[HSE06 on r²SCAN geometries] amorphous In2O3, In atom (with a share of the trapped electrons; neighbours O at 2.15, 2.18, 2.19 and 2.32 Å; nearest metal In at 2.88 Å; 2.01 Å from the defect) at an O vacancy (charge 0; the missing O was bonded to 3 In; nearest metals In at 1.8 Å, In at 2.0 Å, In at 2.6 Å, In at 3.5 Å and In at 3.8 Å) (remark: such values missed their lab check, which had only other elements; a learned potential made the glass; the structure isn't a minimum in HSE06; the sign means little, as η is near 1): ¹¹⁵In quadrupolar coupling constant C_Q = 243 MHz, asymmetry parameter η of the electric field gradient tensor = 0.93
[HSE06-D3(BJ)//r²SCAN+rVV10] bare GaN(10-10), reaction InMe3 → InMe2* + Me* (dissociative adsorption), 0.99 nm² cell (remark: not checked against measurements): E_ads before reaction (negative = bound) = -1.94 eV, reaction energy relative to the separated reactants = -2.77 eV, reaction energy from the separated reactants to the product, at the best site found = -2.87 eV
[DFT-r2SCAN] Ti diffusion along the coincidence interface of Mo(110) with Ti-terminated TiN(111), matched at 14:13 surface cells, rotated by 0.8°, TiN strained by 0.2% and -2.7% (remark: this method missed its lab check; an idealized interface): diffusion barrier of the Ti_MoV_Mo pair along [-111] = 1.47 eV, diffusion barrier of the Ti_MoV_Mo pair along [1-12] = 1.47 eV
[r²SCAN+rVV10] ScF3 (100) facet at its site of sixfold coordination, reaction Sc(CO)* + 3 F* → Sc vacancy + ScF3(CO)(g) at a top Sc atom (originally bonded to 6 F), 1.62 nm² cell (remark: not checked against measurements; a state may be metastable; includes a rearrangement of the surface; the vacancy's form may be peculiar to r2SCAN+rVV10): etch product desorption energy = 4.32 eV
[DFT-HSE06] m-zirconium dioxide, Sc-C pair (Sc(Zr)–C(O)), charge 0, spin 1/2, on the O site with 3 Zr at a mean 2.09 Å, about C1 symmetry, nucleus: Sc with 6 O at 2.07 to 2.26 Å and 1 C at 2.30 Å, part of the defect, 2.3 Å from the atom with the most spin (remark: this charge is never the stable one): spin density integrated over the atom's Voronoi cell = 0.049 electrons, l = 0 projected spin population in the atom's PAW sphere = 0.001 electrons, integrated p spin density inside the atomic PAW sphere = 0.007 electrons, d-orbital spin population in the atom's PAW sphere = 0.042 electrons
[HISS] interstitial In near the interface of amorphous SiO2 on amorphous InGaZnO4 (model 2), 3.7 Å into the amorphous SiO2 from interface 2, bonded to 4 O at charge +3, bonded to 1 O at charge +1 (remark: one site in one model; one charge is only metastable; includes a wider rearrangement of the stack; not converged with the cell's size; an unsure charge correction; the same calculation in HSE06 missed its lab check): +3/+2 CTL referenced to the VBM of amorphous InGaZnO4 = 3.65 eV
[PBE0-D3(BJ)/SMD//B3LYP-D4 with 12 explicit outer waters] acid ionization [Zr(C2H3O2)2(OH)2(H2O)](aq) ⇌ H⁺(aq) + [Zr(C2H3O2)2(OH)3]⁻(aq), ligand, in any protonation state: acetate (remark: the same calculation in ωB97M-V/SMD missed its lab check; the method's mean absolute error on like measurements is 2.2 log units): acidity constant pK_a at 25 °C = 4.2
[DFT-r2SCAN] near-interface H interstitial at coherently strained Al0.25Ga0.75As on GaAs(001), 2.8 Å into the Al0.25Ga0.75As from interface 1, bonded to 1 As + 1 Ga at charge +1, bonded to 1 Al at charge -1 (remark: one site in one model; its depth differs with its charge; the same calculation in HSE06 missed its lab check): trap energy E_T − E_V for the +1/-1 transition, with respect to the GaAs valence band = 0.45 eV
[DFT-r2SCAN] alpha-quartz silica [P3_221, No. 154], Sn-P pair (Sn(Si)–P(Si)), in its lowest form at each charge (remark: not checked against measurements): Ω_rel at q = 0 = 16.7 Å3
[r²SCAN-D4/SMD//B3LYP-D4] Si-H bond of Si(SiH3)(OH)2-H, a cluster model of Si, cleaved in water by HF with H3O⁺, 3 further explicit waters, etchant at 1 mol/L, its parts already together, associative path (remark: this method missed its lab check; the change with temperature is unreliable): per-bond log10 TST rate (rate in s⁻¹) for 1 M preassociated etchant at T = 80 °C = 4.1
[HSE06 on r²SCAN geometries] a-In–Ga–Zn–O with cation ratio In:Ga:Zn = 2:1:1, O atom (bonded to 3 In; 3.45 Å from the defect) at interstitial H (charge +1; as a hydroxyl; nearest metals Zn at 2.6 Å, In at 2.7 Å, In at 3.0 Å, In at 3.0 Å and In at 3.0 Å) (remark: such values missed their lab check; a learned potential made the glass; includes a lasting rearrangement of the glass): ¹⁷O quadrupole coupling constant (C_Q) = 5.27 MHz
[r²SCAN+rVV10 on rev-vdW-DF2 geometries] bare tetragonal SrTiO3(001), TiO2-ended, ordered monolayer of the alcohol C8H18O (R-OH → RO* + H*, R = octyl, H* on a surface anion) (remark: not checked against measurements; a small difference, which magnifies errors): ΔE_rxn per additional molecule for a coverage change from 3.30 to 4.95 nm⁻² (exothermic if negative) = -1.8 eV
[harmonic transition-state theory on optB88-vdW//rev-vdW-DF2] reaction Co(iPr-dad)2* → Co(CH3CH(CH3)NCHCNCH(CH3)CH3)(iPr-dad)* + H* on Si-terminated CoSi2(111) precovered with 6.1 Co per nm², 1.49 nm² cell, iPr-dad: 1,4-diisopropyl-1,4-diazabutadiene (remark: the same calculation in rev-vdW-DF2 missed its lab check on clean surfaces' barriers; may be too fast, as any rise to the separated fragments isn't counted): log10(k_f/s⁻¹) at 200 °C = 12.8, log10(k_f/s⁻¹) at 300 °C = 12.9, log10(k_f/s⁻¹) at 400 °C = 12.9, base-10 logarithm of the reactive sticking coefficient at 300 °C = 0.0
[rev-vdW-DF2] conversion of surface-bound CH3CH2I to surface-bound CH3CHI and one H adatom on Ir(111) with acac preadsorbed at an areal density of 3.1 nm⁻², 1.61 nm² cell, acac: acetylacetonate (remark: not checked against measurements; the layer rearranges into a higher form than its reference, and a lower one may exist; the layer rearranges into a lower form than its reference; the layer has a lower arrangement that the search missed; the search may have missed a lower arrangement of the layer): reaction energy E_rxn, non-interacting separate adsorbates = 0.72 eV
[r²SCAN+rVV10] Si0.5Ge0.5(100)-(2×1) with one Cl per dimer atom, etch step Cl(g) → Cl (on its neighbour Si), with none of the surface's bonds parted (the first reaction of Cl• near the Si-Si back bond of (*GeCl)(*Si)2SiCl), near the site: one Si atom starts bonded to Si at 2.35, Ge at 2.38, Ge at 2.40, Ge at 2.40 Å, 1.22 nm² cell (remark: its electronic state is in doubt; one random arrangement of the alloy; the etchant has already bound at the start; the saddle may be that of another motion): vibrational zero-point correction to ΔE‡, relative to the first structure on the path = -0.01 eV
[HSE06 ΔSCF] coherently strained Si0.5Ge0.5 on (001) silicon, Ge atom (bonded to 1 Si at 2.42 Å and 2 Ge at 2.48 to 2.53 Å; 2.0 Å from the defect's centre; 1.8 Å into the Si0.5Ge0.5 from the interface) at a Si vacancy (charge -2; 0.7 Å into the Si0.5Ge0.5 from the interface) in a stack (remark: atoms' shifts narrowly missed their lab check; one small model of the interface; not converged with the cell's size): Ge 2p CLS vs. the mean BE in the defect-free Si0.5Ge0.5 interior = -1.03 eV